DFT results

| Compound | Space group | System | Method | Result |
|---|---|---|---|---|
| Y5Ir2 | P-1 | Pd incorporated on the Ir sublattice (Pd_Ir), 1 in 8 | DFT (PBEsol) | density of states within about 0.4 eV of the Fermi energy 1.026 states/eV per atom |
| layered perovskite Sr2VO4 | - | K incorporated on the vanadium sublattice (K_V), 1 in 5 | DFT (r2SCAN) | density of states within about 0.4 eV of the Fermi energy 0.120 states/eV per atom; spin polarisation of the electronic states near the Fermi level 55.67 %; net μ_spin per cell 1 μB; largest local spin magnetic moment μ_spin 0.408 μB |